{"formula": "trigonal MgZn4Te5", "sg": "P3m1, trigonal", "case": "(10-10) facet", "xc": "r²SCAN+rVV10", "surface energy [J/m2]": 0.39}
{"formula": "trigonal Li2Ni3Zn4", "sg": "P-3m1, trigonal", "case": "(0001) facet, spin polarization neglected", "xc": "r²SCAN", "surface energy [J/m2]": 1.22}
{"formula": "trigonal BiCuTe2", "sg": "P3m1, trigonal", "case": "(0001) facet", "xc": "r²SCAN+rVV10", "surface energy [J/m2]": 0.27}
{"formula": "trigonal ZrAl4C4", "sg": "P-3m1, trigonal", "case": "(0001) facet", "xc": "r²SCAN", "surface energy [J/m2]": 1.18}
{"formula": "tetragonal Ti4NbCo5", "sg": "P4/mmm, tetragonal", "case": "(111) facet", "xc": "r²SCAN", "surface energy [J/m2]": 2.52}
{"formula": "tetragonal Hg4Te3Se", "sg": "P-4m2, tetragonal", "case": "(113) facet", "xc": "r²SCAN+rVV10", "surface energy [J/m2]": 0.30}
{"formula": "CuHg2GaS4", "sg": "I-42m", "case": "(101) surface", "xc": "r²SCAN", "surface energy [J/m2]": 0.33}
{"formula": "hexagonal LaPdCd", "sg": "P-62m, hexagonal", "case": "(10-10) facet", "xc": "r²SCAN", "surface energy [J/m2]": 1.03}
{"formula": "KN5", "sg": "Cmcm", "case": "(100) surface", "xc": "r²SCAN", "surface energy [J/m2]": 0.08}
{"formula": "hexagonal Sm3WO6Cl3", "sg": "P63/m, hexagonal", "case": "(10-10) facet", "xc": "r²SCAN+rVV10", "surface energy [J/m2]": 0.71}
{"formula": "cubic Sc4PtGa3", "sg": "Im-3m, cubic", "case": "(211) facet", "xc": "r²SCAN", "surface energy [J/m2]": 1.27}
{"formula": "Hg8Bi", "sg": "P-1", "case": "(11-1) surface", "xc": "r²SCAN+rVV10", "surface energy [J/m2]": 0.50}